Computed values

LuTaO4 [P21], compare: structure / LDA / calculated Kohn–Sham gap in the local-density approximation (LDA): 3.53 eV
PbLuCuS3 [Cmcm] / HSE06 / calculated direct gap Eg^dir: 2.62 eV
Rb2CuBeCl6 [Pc] / r2SCAN+rVV10 / average volume per atom: 26 Å3/atom
ArNiF4 [P-1] / r2SCAN+rVV10 / average volume per atom: 15 Å3/atom
caesium silver antimony bromide double perovskite [Fm-3m] / HSE06 / calculated electronic band gap: 1.6 eV; vs expt.: band gap = 1.64 eV (double perovskite, indirect)
MgNb2N4 [I41md] / r2SCAN / average volume per atom: 12 Å3/atom
K3Si5B11 [Cm] / r2SCAN+rVV10 / magnetic moment: 0.0 μB/atom
LaYAg2Te4 [P-3m1] / HSE06 / calculated direct gap Eg^dir: 1.49 eV